formula  symmetry  functional  remark  energy relative to the composition-weighted average of In₂O₃ and Ga₂O₃ in their R-3c forms [meV atom⁻¹]
ordered In₁.₅Ga₀.₅O₃  R3  SCAN  doubtful: it includes the strain energy of another functional's geometry  21.61
InGaO₃  R3c  PBEsol  doubtful: it includes the strain energy of another functional's geometry  21.71